Within HSE06@PBE, ordered In₀.₅Ga₀.₅S [R3m] (lattice fixed to that of InGaSe₂) is found to have a calculated band gap of 0.99 eV.
Within GW (G0W0 from PBE), GeTeO₄ [Cmmm] (lattice fixed to that of SnTeO₄) is found to have a calculated band gap of 0.68 eV.